Formula	Space group	System	Theory	Result
NbTi<sub>3</sub>Si<sub>2</sub>Ge<sub>2</sub>	Pmmm	uniaxial [001] strain of +0.75%	DFT-PBE	cell length a 3.626 Å; b 4.588 Å; c-axis lattice parameter 7.590 Å; crystal density 5.760 g/cm^3; mean nearest-neighbor separation 2.617 Å; smallest first-neighbour distance of germanium 2.619 Å
InGa<sub>2</sub>AlP<sub>4</sub>	Cm	-	HSE06@PBE	calculated E<sub>g</sub>^dir 2.216 eV
TaNb3P4	C2	-	DFT-PBEsol	atomic volume 15.5 Å³/atom
AlNbO4	P-4m2	at 6 GPa	DFT-PBEsol	calculated E<sub>g</sub>^dir 2.301 eV